Computed values

| crystal | symmetry | functional | modulus of rigidity [GPa] | E [GPa] |
|---|---|---|---|---|
| Na3ScCl6 | P1 | r2SCAN+rVV10 | 10 | 26 |
| thorium ditelluride | Pnma | r2SCAN+D4 | 25 | 66 |
| SrIn2(P2S6)2 | P2 | r2SCAN+rVV10 | 13 | 34 |
| AgAlI3Br | Pnma | r2SCAN+rVV10 | 4 | 11 |
| copper aluminate | I4_1/amd | r2SCAN+U | 94 | 245 |
| Co2GaGeSb | P3m1 | DFT (r2SCAN) | 36.6 | 100 |
| MnZnSb | P2_1/m | DFT (r2SCAN) | 37 | 92 |
| Os5B6 | P63/mmc | DFT (r2SCAN) | 229 | 567 |
| AgCuSnTe3 | P2_1/m | r2SCAN+rVV10 | 12 | 32 |
| PdPtBi2 | P-3m1 | DFT (r2SCAN) | 28 | 76 |
| Ti3Te7 | Pmmn | r2SCAN+D4 | 18 | 43 |
| MgRhSi | Pnma | DFT (r2SCAN) | 58 | 151 |